Simulation summary

r²SCAN+U gives BaCaVO(PO$_4$)$_2$ (P2$_1$/c) a shear modulus of 39.6 GPa, a Young's modulus of 103 GPa, a Poisson ratio of 0.30, a density of 3.95 g/cm³, a hydrostatic bulk modulus of 84.6 GPa and a universal anisotropy index of 0.65.

DFT-r2SCAN gives Y$_2$Pt$_5$Ga$_4$ (Fmmm) a shear modulus of 53.1 GPa, a Young's modulus of 142 GPa, a Poisson ratio of 0.33, a density of 11.7 g/cm³, a hydrostatic bulk modulus of 141 GPa and a universal anisotropy index of 0.33.

DFT-r2SCAN predicts that Mg$_2$HfIn$_3$ (Cmmm) has a shear modulus of 41.6 GPa, a Young's modulus of 104 GPa, a Poisson ratio of 0.25, a density of 7.36 g/cm³, a hydrostatic bulk modulus of 69.9 GPa and a universal anisotropy index of 0.11.

DFT-r2SCAN gives PdPtF$_6$ (R$\bar{3}$) a shear modulus of 22.1 GPa, a Young's modulus of 56.5 GPa, a Poisson ratio of 0.28, a density of 6.59 g/cm³, a hydrostatic bulk modulus of 41.4 GPa and a universal anisotropy index of 3.3.

r²SCAN+rVV10 predicts that HfTaSe (P4/nmm) has a shear modulus of 53.3 GPa, a Young's modulus of 130 GPa, a Poisson ratio of 0.22, a density of 12.2 g/cm³, a hydrostatic bulk modulus of 58.1 GPa and a universal anisotropy index of 2.8.

r²SCAN+rVV10 predicts that BaSr$_3$Pt (Cmc2$_1$) has a shear modulus of 8.8 GPa, a Young's modulus of 22.2 GPa, a Poisson ratio of 0.26, a density of 4.23 g/cm³, a hydrostatic bulk modulus of 15.2 GPa and a universal anisotropy index of 0.50.

r²SCAN+rVV10 gives C$_8$H$_4$N$_2$ (P2$_1$/c) a shear modulus of 5.2 GPa, a Young's modulus of 13.9 GPa, a Poisson ratio of 0.32, a density of 1.40 g/cm³, a hydrostatic bulk modulus of 11.9 GPa and a universal anisotropy index of 1.7.

DFT-r2SCAN gives CaYSi$_2$ (Amm2) a shear modulus of 55.0 GPa, a Young's modulus of 132 GPa, a Poisson ratio of 0.20, a density of 3.42 g/cm³, a hydrostatic bulk modulus of 73.8 GPa and a universal anisotropy index of 0.21.

DFT-r2SCAN gives MnIr4Al5 (P4/mmm) a shear modulus of 119 GPa, a Young's modulus of 297 GPa, a Poisson ratio of 0.25, a density of 11.8 g/cm³, a hydrostatic bulk modulus of 194 GPa and a universal anisotropy index of 0.49.

DFT-r2SCAN gives UNi$_2$Sn (Fm$\bar{3}$m) a shear modulus of 36.8 GPa, a Young's modulus of 101 GPa, a Poisson ratio of 0.37, a density of 11.5 g/cm³, a hydrostatic bulk modulus of 134 GPa and a universal anisotropy index of 0.42.

DFT-r2SCAN predicts that Ba$_2$Ir$_2$InSn$_3$ (Cm) has a shear modulus of 29.4 GPa, a Young's modulus of 76.2 GPa, a Poisson ratio of 0.30, a density of 8.77 g/cm³, a hydrostatic bulk modulus of 58.8 GPa and a universal anisotropy index of 0.87.

r²SCAN+rVV10 gives KNaSe (Pnma) a shear modulus of 15.2 GPa, a Young's modulus of 37.9 GPa, a Poisson ratio of 0.25, a density of 2.85 g/cm³, a hydrostatic bulk modulus of 24.9 GPa and a universal anisotropy index of 0.34.

r²SCAN+rVV10 gives Ca$_2$La$_4$Bi$_3$N$_2$ (I4/mmm) a shear modulus of 29.6 GPa, a Young's modulus of 75.8 GPa, a Poisson ratio of 0.28, a density of 6.68 g/cm³, a hydrostatic bulk modulus of 57.8 GPa and a universal anisotropy index of 0.24.

DFT-r2SCAN gives BaZnBe2(BO3)2F2 (P-3) a shear modulus of 65.8 GPa, a Young's modulus of 164 GPa, a Poisson ratio of 0.25, a density of 4.44 g/cm³, a hydrostatic bulk modulus of 90.0 GPa and a universal anisotropy index of 2.1.

r²SCAN+U gives Nb$_2$MoO$_6$ (P2/c) a shear modulus of 89.6 GPa, a Young's modulus of 232 GPa, a Poisson ratio of 0.29, a density of 5.84 g/cm³, a hydrostatic bulk modulus of 178 GPa and a universal anisotropy index of 0.57.

DFT-r2SCAN predicts that MnFe$_3$Pt$_{12}$ (P4/mmm) has a shear modulus of 92.4 GPa, a Young's modulus of 246 GPa, a Poisson ratio of 0.33, a density of 18.1 g/cm³, a hydrostatic bulk modulus of 243 GPa and a universal anisotropy index of 0.40.

r²SCAN+rVV10 predicts that Ca$_2$ScZrSb$_4$ (P2/m) has a shear modulus of 27.0 GPa, a Young's modulus of 70.0 GPa, a Poisson ratio of 0.30, a density of 5.19 g/cm³, a hydrostatic bulk modulus of 57.0 GPa and a universal anisotropy index of 2.6.

DFT-r2SCAN gives Sc$_2$Cr$_4$Si$_3$C$_3$ (C2/c) a shear modulus of 110 GPa, a Young's modulus of 263 GPa, a Poisson ratio of 0.19, a density of 4.88 g/cm³, a hydrostatic bulk modulus of 141 GPa and a universal anisotropy index of 0.17.

DFT-r2SCAN predicts that Mn5Co4Ru (P4/mmm) has a shear modulus of 112 GPa, a Young's modulus of 284 GPa, a Poisson ratio of 0.26, a density of 8.54 g/cm³, a hydrostatic bulk modulus of 200 GPa and a universal anisotropy index of 0.39.

DFT-r2SCAN predicts that Mg$_{14}$InSn (P4/mmm) has a shear modulus of 23.7 GPa, a Young's modulus of 59.9 GPa, a Poisson ratio of 0.27, a density of 2.65 g/cm³, a hydrostatic bulk modulus of 42.6 GPa and a universal anisotropy index of 0.11.

r²SCAN+rVV10 predicts that SnSO$_4$ (P$\bar{1}$) has a shear modulus of 14.5 GPa, a Young's modulus of 37.0 GPa, a Poisson ratio of 0.28, a density of 4.16 g/cm³, a hydrostatic bulk modulus of 25.2 GPa and a universal anisotropy index of 2.9. When SnSO4 (Pnma) is measured, the density is 4.2 g/cm³.

DFT-r2SCAN predicts that CuAgAu (C2/m) has a shear modulus of 33.4 GPa, a Young's modulus of 92.6 GPa, a Poisson ratio of 0.39, a density of 13.2 g/cm³, a hydrostatic bulk modulus of 133 GPa and a universal anisotropy index of 1.2.

DFT-r2SCAN predicts that Ag3ZnAl4 (Pmn21) has a shear modulus of 31.0 GPa, a Young's modulus of 83.9 GPa, a Poisson ratio of 0.35, a density of 6.37 g/cm³, a hydrostatic bulk modulus of 93.9 GPa and a universal anisotropy index of 1.3.

DFT-r2SCAN predicts that SrCa$_2$TeO$_6$ (P2$_1$/c) has a shear modulus of 60.4 GPa, a Young's modulus of 153 GPa, a Poisson ratio of 0.26, a density of 4.69 g/cm³, a hydrostatic bulk modulus of 107 GPa and a universal anisotropy index of 0.21.